First-principles data

1. AgNiPd₂Sn₂ [P3m1]: PBEsol+SOC DOS near EF (about ±0.2 eV) 0.333 states/eV per atom
2. ErHO [F4̄3m]: MACE-MPA-0 (machine-learned potential) average volume per atom 11.4 Å³ per atom
3. titanium nitride bromide (TiNBr) [R3̄m]: HSE06+D3(BJ) calculated bandgap energy 1.42 eV
4. CoSnTe₄Tl₂ [I4̄2m]: HSE06 maximum site-projected spin moment 2.513 μB